Calculated properties

[DFT-r2SCAN] Cr₇Mg₁₆N₂₄Se (Pm, no. 6): volume = 11.8 Å³ per atom
[r2SCAN+rVV10] Li₂TeCl₆ (P3̄1m, no. 162) (remark: with most of the surface rearranged): average surface energy γ_avg of the Wulff particle = 0.17 J m⁻², fractional area of the dominant set of symmetry-equivalent faces on the Wulff polyhedron = 99 %, flatness of the minimum-surface-energy crystal shape = 1, crystal elongation from the Wulff construction = 1.62, nanoparticle formation energy (size 5 nm) = -1.310 eV/atom
[DFT-r2SCAN] cementite-type Pd₃Si: shear modulus μ = 48 GPa, modulus of elasticity = 132 GPa
[r2SCANh] Ag16Ga7AlB8S32 (I-4): theoretical electronic band gap Eg with SOC included = 2.84 eV, mass per unit volume = 4.65 g/cm3, energy above the lowest-energy combination of other phases = 23 meV atom⁻¹
[DFT-r2SCAN] Ta₄N₅ (I4/m, no. 87): crystal elongation from the Wulff construction = 1, flatness of the minimum-surface-energy crystal shape = 1.024, fractional area of the dominant set of symmetry-equivalent faces on the Wulff polyhedron = 60 %, average surface energy γ_avg of the Wulff particle = 1.60 J m⁻², nanoparticle formation energy (size 5 nm) = -1.108 eV/atom, ECS sphericity = 0.83
[DFT-r2SCAN] RuHoGe (Pnma, no. 62), (101) surface: adsorption energy of the undissociated CH₄ molecule with the r²SCAN meta-GGA = -0.25 eV
[DFT-r2SCAN] Ga₂LaCa (Amm2, no. 38): shear modulus μ = 29 GPa, modulus of elasticity = 71 GPa
[DFT-r2SCAN] V₂Bi₄O₁₁ (P2₁/c, no. 14): theoretical smallest direct gap = 2.70 eV
[DFT-r2SCAN] In17Sn12 (I-43m), (110) surface (remark: on (110), next to In): ΔE‡_diss(CO₂*, r²SCAN) = 1.49 eV, CO₂ dissociation barrier starting from the gas-phase molecule at the r2SCAN level = 1.403 eV, r2SCAN TS energy for CO₂ dissociation relative to the gas-phase molecule and clean surface = 1.40 eV
[r2SCAN+rVV10] Mg₃Na₂F₈ (C2/m, no. 12): volume = 12.1 Å³ per atom
[DFT-r2SCAN] MnSrNa₃N₃ (R3̄, no. 148): net magnetization = 0.00 μ_B/atom
[DFT-r2SCAN] TaHf₂N₄ (Fd3̄m, no. 227), (111) surface: surface energy = 1.89 J m⁻²
[DFT-r2SCAN] Au₃Cu₂ (I4/mmm, no. 139), (105) surface: surface energy = 1.08 J m⁻²; vs expt.: Cu0.4Au0.6 (alloy): mean surface energy 0.91 J/m² (1123 K)
[DFT-r2SCAN] BaGa2As2 (P2/m): shear modulus μ = 37 GPa, modulus of elasticity = 89 GPa
[DFT-HSE06] Mn16Cr7RhO32 (P-1) (remark: the magnetic order is undecided): net magnetization = 0.05 μ_B/atom
[DFT-r2SCAN] AlKTe₂ (I4/mcm, no. 140): bulk modulus B0 = 21 GPa
[DFT-r2SCAN] MoVAs₂ (Pmc2₁, no. 26): volume = 16.0 Å³ per atom
[the study of a magnetic slab (r2SCAN)] Ga₃Co₂Mn (P4/mmm, no. 123): surface moment enhancement Δm of the element with the largest magnetic moment = 0.50 μB
[G0W0 from r2SCAN] Sr₆CaZrB₆O₁₈ (R3̄, no. 148): theoretical G₀W₀ gap = 7.40 eV
[r2SCAN+rVV10] TcPb₁₅K₈Cs₈Cl₄₈ (P1, no. 1): volume = 32.7 Å³ per atom
[DFT-HSE06] Ca2AlO3Cl (P4/nmm): theoretical smallest direct gap = 6.61 eV, mass per unit volume = 3.16 g/cm3, energy above the lowest-energy combination of other phases = 24 meV atom⁻¹
[DFT-HSE06] KCr3O8 (C2/m): ΔHf = -1.76 eV/atom
[DFT-r2SCAN] Ti8O2N3 (C2/m), (221) surface: surface energy = 1.64 J m⁻²
[r2SCAN+rVV10] Ag₃PmTe₃ (R3̄, no. 148): bulk modulus B0 = 43 GPa